Calculated properties

amorphous In-Ga oxide (In:Ga = 1:5), O atom (neighbours Ga at 1.86 Å (which has 4 O), Ga at 1.92 Å (5 O), In at 2.12 Å (5 O); 3.59 Å from the defect) at an O vacancy (charge 0; the missing O was bonded to 1 In and 2 Ga; nearest metals Ga at 1.5 Å, In at 1.8 Å, Ga at 2.3 Å, Ga at 3.2 Å and Ga at 3.4 Å) / DFT (r2SCAN) (remark: such values missed their lab check; a learned potential made the glass; the sign means little, as η is near 1) / NQCC C_Q for ¹⁷O: -2.90 MHz / quadrupolar asymmetry parameter ηQ: 0.96
amorphous ternary oxide containing indium and gallium in a mole ratio of 2 to 1, O atom (bonded to 1 In and 3 Ga; 3.78 Å from the defect) at interstitial H (charge -1; as H on metal; nearest metals In at 1.8 Å, In at 1.8 Å, Ga at 3.0 Å, Ga at 3.1 Å and In at 3.3 Å) / HSE06 on r²SCAN geometries (remark: such values missed their lab check; a learned potential made the glass; usually not the lowest form at this charge; the sign means little, as η is near 1) / NQCC C_Q for ¹⁷O: -2.08 MHz
amorphous ternary oxide containing gallium and zinc in a mole ratio of 1 to 1, O atom (bonded to 1 Ga and 2 Zn; 2.83 Å from the defect) at interstitial H (charge -1; as H on metal; nearest metals Zn at 1.6 Å, Zn at 1.8 Å, Ga at 3.1 Å, Ga at 3.1 Å and Zn at 3.3 Å) / HSE06 on r²SCAN geometries (remark: such values missed their lab check; a learned potential made the glass; usually not the lowest form at this charge) / NQCC C_Q for ¹⁷O: 4.70 MHz
amorphous ternary oxide containing indium and gallium in a mole ratio of 1 to 2, O atom (bonded to 3 In; 3.90 Å from the defect) at interstitial H (charge +1; as a hydroxyl; nearest metals Ga at 2.4 Å, Ga at 2.5 Å, In at 2.6 Å, Ga at 2.9 Å and In at 3.3 Å) / HSE06 on r²SCAN geometries (remark: such values missed their lab check; a learned potential made the glass; includes a lasting rearrangement of the glass) / NQCC C_Q for ¹⁷O: 5.86 MHz
In₂O₃ in the amorphous phase, O atom (bonded to 4 In; 1.70 Å from the defect) at an O vacancy (charge +2; the missing O was bonded to 3 In; nearest metals In at 2.0 Å, In at 2.1 Å, In at 2.2 Å, In at 3.4 Å and In at 3.6 Å) / HSE06 on r²SCAN geometries (remark: such values missed their lab check; a learned potential made the glass) / NQCC C_Q for ¹⁷O: -3.13 MHz
Ga₂O₃ in the amorphous phase, O atom (bonded to 3 Ga at 1.85 to 1.95 Å), defect-free, melt-quenched sample 8 / HSE06 on r²SCAN geometries (remark: such values missed their lab check; a learned potential made the glass) / NQCC C_Q for ¹⁷O: 5.11 MHz
non-crystalline In–Ga–Zn oxide with [In]:[Ga]:[Zn] = 2:3:1, O atom (bonded to 2 In and 2 Zn; 3.61 Å from the defect) at interstitial H (charge -1; as a hydroxyl; nearest metals Ga at 2.3 Å, Ga at 2.4 Å, In at 2.7 Å, In at 2.8 Å and In at 3.0 Å) / HSE06 on r²SCAN geometries (remark: such values missed their lab check; a learned potential made the glass; metals trap two of the electrons, and in HSE06 such forms are almost never as stable as charge +1; includes a lasting rearrangement of the glass) / NQCC C_Q for ¹⁷O: -2.56 MHz
non-crystalline In–Ga–Zn oxide with [In]:[Ga]:[Zn] = 3:1:2, O atom (bonded to 2 In and 2 Ga; 3.86 Å from the defect) at an O vacancy (charge +2; the missing O was bonded to 4 In; nearest metals In at 2.3 Å, In at 2.4 Å, In at 2.5 Å, In at 2.6 Å and Ga at 3.5 Å) / LAK on r²SCAN geometries (remark: such values missed their lab check; a learned potential made the glass) / NQCC C_Q for ¹⁷O: 3.60 MHz
amorphous ternary oxide containing gallium and zinc in a mole ratio of 2 to 1, O atom (bonded to 1 Ga and 2 Zn; to 1 Ga and 3 Zn without the defect; 2.84 Å from the defect) at an O vacancy holding one H (charge +1; as H on metal; the missing O was bonded to 2 Ga and 1 Zn; nearest metals Zn at 1.7 Å, Ga at 1.8 Å, Ga at 3.1 Å, Ga at 3.3 Å and Ga at 3.3 Å) / LAK on r²SCAN geometries (remark: such values missed their lab check; a learned potential made the glass) / NQCC C_Q for ¹⁷O: 3.98 MHz
amorphous ternary oxide containing gallium and zinc in a mole ratio of 5 to 1, O atom (bonded to 2 Ga and 1 Zn; 2.76 Å from the defect) at an O vacancy holding two H (charge 0; as two H on metals; the missing O was bonded to 3 Ga; nearest metals Ga at 1.7 Å, Ga at 1.9 Å, Ga at 2.0 Å, Ga at 3.2 Å and Zn at 3.2 Å) / HSE06 on r²SCAN geometries (remark: such values missed their lab check; a learned potential made the glass; includes a lasting rearrangement of the glass) / NQCC C_Q for ¹⁷O: 5.72 MHz
non-crystalline In–Ga–Zn oxide with [In]:[Ga]:[Zn] = 1:4:1, O atom (bonded to 1 In and 2 Ga at 1.85 to 2.27 Å), defect-free, melt-quenched sample 3 / DFT (r2SCAN) (remark: such values missed their lab check; a learned potential made the glass; the sign means little, as η is near 1) / NQCC C_Q for ¹⁷O: -6.20 MHz / quadrupolar asymmetry parameter ηQ: 0.91
amorphous In-Zn oxide (In:Zn = 5:1), O atom (bonded to 4 In; 3.15 Å from the defect) (the higher in coupling of 2 such) at an O vacancy (charge 0; the missing O was bonded to 3 In and 1 Zn; nearest metals In at 2.1 Å, Zn at 2.1 Å, In at 2.1 Å, In at 2.4 Å and In at 3.8 Å) / HSE06 on r²SCAN geometries (remark: such values missed their lab check; a learned potential made the glass; it may ionize in a larger cell) / NQCC C_Q for ¹⁷O: 1.72 MHz